DFT results

Q: What does HSE06 on r2SCAN geometries give for a Ga atom (bonded to 4 O; 3.66 Å from the defect) at interstitial H (charge -1; as a hydroxyl; nearest metals In at 2.6 Å, Ga at 2.6 Å, Ga at 3.1 Å, In at 3.3 Å and Ga at 3.4 Å) in amorphous InGaZnO4 of low density (5.53 g/cm³) (remark: such values missed their lab check; a learned potential made the glass; metals trap two of the electrons, and in HSE06 such forms are almost never as stable as charge +1)?
A: The ⁷¹Ga quadrupole coupling C_Q (eQV_zz/h) is -12.7 MHz.